{"formula": "MgAg2SnS4", "sg": "P-42m", "case": "Pb substituting for Ag, 1 in 8", "xc": "optB88-vdW", "remark": "doubtful: it includes the strain energy of another functional's geometry", "substitution energy E_sub [eV]": 0.24}
{"formula": "Sr3CaAl8", "sg": "R3m", "case": "point defect K(Sr) (next to 12 Al, 3 Ca and 1 Sr), 1-in-12 replacement", "xc": "HSE06", "remark": "doubtful", "substitution energy E_sub [eV]": 1.40}
{"formula": "Li2Ta2Se3S", "sg": "P3m1", "case": "point defect P(Se) (site 3 of 3), 1-in-12 replacement", "xc": "r2SCAN+D3(BJ)", "substitution energy E_sub [eV]": 0.78}
{"formula": "Cu3Zn", "sg": "P63/mmc", "case": "point defect Ni(Zn), 1-in-6 replacement", "xc": "PBEsol", "substitution energy E_sub [eV]": 0.40}